compound, symmetry, case, functional, result
hexagonal YScO3, "P63/mmc, hexagonal", holes, r²SCAN + SOC, highest power factor over relaxation time (900 K) 69 ×10¹⁰ W/(m K² s)
tetragonal Ti2Nb2Ir, "I4/mmm, tetragonal", -, DFT-r2SCAN, field gradient's asymmetry (Ir) 0.00; quadrupole coupling size (Ir) 482 MHz; highest NQR line (Ir) 241 MHz